When Fm-3m Au(111)/Aea2 Si2CN4(100) is calculated with r²SCAN+rVV10, the minimum distance across the interface d_min is 2.20 Å and the interface dipole potential is -0.39 eV.